crystal & space group & functional & mean distance from Se to its 5 nearest neighbours [Å] \\
\hline
triclinic ordered Ta₀.₅Nb₀.₅Te₀.₅Se₃.₅ & P1, No. 1 & DFT (PBEsol) & 2.798 \\
triclinic ordered Li₃SbSe₀.₅S₂.₅ & P1, No. 1 & DFT (PBEsol) & 2.597 \\